Simulation summary

Compound; Symmetry; Method; Result
LiPuSbS4; Imma; r2SCAN+rVV10; absolute local spin moment on Pu including SOC 3.82 μB
orthorhombic UNiGe; Pnma, no. 62; DFT (r2SCAN); absolute local spin moment on U including SOC 1.96 μB
monoclinic Hg2Cr2TaSe6; C2/m, no. 12; r2SCAN+rVV10; "absolute local spin moment on Cr including SOC 2.81 μB; total spin magnetization with SOC 5.35 μB per formula unit"
rhombohedral UPuO4; R-3m, no. 166; r2SCAN+U; "absolute local spin moment on U including SOC 0.98 μB; absolute local spin moment on Pu including SOC 4.19 μB; total spin magnetization with SOC 5.77 μB per formula unit"
rhombohedral Na3PaNp3S8; R-3m, no. 166; DFT (r2SCAN); "absolute local spin moment on Pa including SOC 0.84 μB; absolute local spin moment on Np including SOC 3.51 μB; total spin magnetization with SOC 12.55 μB per formula unit"
monoclinic Sr2Cu2TeO6Br2; P2_1/c, no. 14; r2SCAN+U; absolute local spin moment on Cu including SOC 0.67 μB
monoclinic Tl2VBr6; C2/m, no. 12; r2SCAN+U+rVV10; "absolute local spin moment on V including SOC 1.11 μB; total spin magnetization with SOC 1.00 μB per formula unit"
cubic Rb2NpPuO6; Fm-3m, no. 225; DFT (r2SCAN); "absolute local spin moment on Np including SOC 1.01 μB; absolute local spin moment on Pu including SOC 3.31 μB"
rhombohedral Li8NpSe6; R-3, no. 148; DFT (r2SCAN); absolute local spin moment on Np including SOC 2.89 μB
tetragonal Rb2MnI5; I4mm, no. 107; r2SCAN+U+rVV10; "absolute local spin moment on Mn including SOC 4.28 μB; total spin magnetization with SOC 4.05 μB per formula unit"
hexagonal Co2ZrSn; P6_3/mmc, no. 194; DFT (r2SCAN); absolute local spin moment on Co including SOC 1.45 μB
monoclinic Ba4Mn3PuO12; C2/m, no. 12; r2SCAN+U; "absolute local spin moment on Mn including SOC 2.61 μB; absolute local spin moment on Pu including SOC 3.20 μB"
tetragonal Fe4Ir2GaGe; P-4m2, no. 115; DFT (r2SCAN); "absolute local spin moment on Ir including SOC 0.34 μB; total spin magnetization with SOC 11.14 μB per formula unit"
monoclinic Li2UHf2S6; C2/m, no. 12; DFT (r2SCAN); absolute local spin moment on U including SOC 2.15 μB
Cs2VTe2Se; C2/m; r2SCAN+rVV10; absolute local spin moment on V including SOC 0.52 μB
tetragonal Zr2Ti2BiSb; I4mm, no. 107; DFT (r2SCAN); absolute local spin moment on Ti including SOC 0.57 μB
Remeika phase Gd3Co4Sn13; -; DFT (r2SCAN); absolute local spin moment on Gd including SOC 7.11 μB
cubic Sr2CuTaO6; Fm-3m, no. 225; DFT (r2SCAN); absolute local spin moment on Cu including SOC 1.03 μB
tetragonal La2MnPt4Ga3; P-4m2, no. 115; DFT (r2SCAN); absolute local spin moment on Mn including SOC 3.97 μB
Na2Np2O7; C2/m; r2SCAN+U; absolute local spin moment on Np including SOC 0.78 μB
monoclinic CaFe2I8; C2/m, no. 12; r2SCAN+U+rVV10; "absolute local spin moment on Fe including SOC 3.79 μB; absolute local spin moment on I including SOC 0.11 μB"
orthorhombic YSc2PuO8; Cmmm, no. 65; DFT (r2SCAN); absolute local spin moment on Pu including SOC 1.06 μB
trigonal InPuVCl6; P-31c, no. 163; r2SCAN+U+rVV10; "absolute local spin moment on Pu including SOC 4.56 μB; absolute local spin moment on V including SOC 2.48 μB"
monoclinic Ta3VMo; C2/m, no. 12; DFT (r2SCAN); absolute local spin moment on V including SOC 1.32 μB
trigonal SrHgNpBr6; P312, no. 149; r2SCAN+rVV10; "absolute local spin moment on Np including SOC 2.88 μB; total spin magnetization with SOC 2.88 μB per formula unit"
monoclinic Yb(OH)2Cl; P2_1/m, no. 11; r2SCAN+rVV10; absolute local spin moment on Yb including SOC 0.86 μB
orthorhombic TaCo3Zn2; Cmmm, no. 65; DFT (r2SCAN); absolute local spin moment on Co including SOC 1.18 μB
rhombohedral Cs2HgNbBr6; R-3m, no. 166; r2SCAN+rVV10; "absolute local spin moment on Nb including SOC 0.70 μB; total spin magnetization with SOC 1.00 μB per formula unit"
orthorhombic FePa2GeO8; Cmmm, no. 65; r2SCAN+U; absolute local spin moment on Fe including SOC 3.36 μB
triclinic Ac2MnNpO8; P-1, no. 2; DFT (r2SCAN); absolute local spin moment on Mn including SOC 3.09 μB
monoclinic CsTl2UBr6; P2_1/c, no. 14; r2SCAN+U; "absolute local spin moment on U including SOC 2.67 μB; total spin magnetization with SOC 2.90 μB per formula unit"
monoclinic LiIn2NpCl6; C2/m, no. 12; r2SCAN+U; "absolute local spin moment on Np including SOC 3.56 μB; total spin magnetization with SOC 3.88 μB per formula unit"